Simulation summary

Within transition-state theory on optB88-vdW//r2SCAN+rVV10, a full inhibitor layer of imidazole (bound by imidazole → imidazole*) on a-SiO₂ slab with 4.1 surface OH per nm² (inhibitor coverage 4.8 nm⁻² (molecules), 1.45 nm² cell) (remark: r2SCAN+rVV10 missed its lab check on layers' densities and losses; one patch of a glass that a learned potential made; the slab has a lower form; this layer may not form) is found to have a decadic logarithm of the molecular desorption rate constant in s⁻¹ at 150 °C of 7.2, a decadic logarithm of the molecular desorption rate constant in s⁻¹ at 250 °C of 9.1, a decadic logarithm of the molecular desorption rate constant in s⁻¹ at 350 °C of 10.4 and a decadic logarithm of the molecular desorption rate constant in s⁻¹ at 450 °C of 11.2.
(cyclopentadienyl)tris(dimethylamido)hafnium adsorbed on a full inhibitor layer of 3-hexyne (bound by hexyne → C6H9* + ½ H2; 3.2 per nm²), less one molecule per cell, on bare Ru(0001) (1.57 nm² cell) was studied in transition-state theory on rev-vdW-DF2//r2SCAN+rVV10 (remark: not checked against measurements; with estimated vibrations), where its decadic logarithm of the molecular desorption rate constant in s⁻¹ at 150 °C equals 12.7.